Simulation summary

crystal	symmetry	system	theory	remark	result
Fe$_2$NiB	#62	-	PBEsol	-	volume per atom 9.3 Å3/atom
Ca$_3$YNP$_2$	#71	+1.5% strain applied along the [001] axis	r²SCAN	-	average electron effective mass 0.29 m_0
In$_3$B$_2$As$_4$Sb	#8	-	HSE06	doubtful: it includes the strain energy of another functional's geometry	ΔH$_f$ 0.00 eV atom⁻¹
Ba$_3$GeS$_4$	#123	-	r²SCAN	-	average electron effective mass 0.28 m_0